We ran HSE06 on YMnAl3 in Pm-3m and found that its electronic density of states near the Fermi level (within about 0.4 eV) is 0.254 states/eV per atom.